formula, space group, system, functional, remark, energy relative to the Immm order with 43% unlike pairs [meV/atom]
orthorhombic Pb5Sn2Se7, Immm, "ordering with Immm symmetry, 48% of pairs unlike", HSE06 hybrid DFT, doubtful: it includes the strain energy of another functional's geometry, -0.054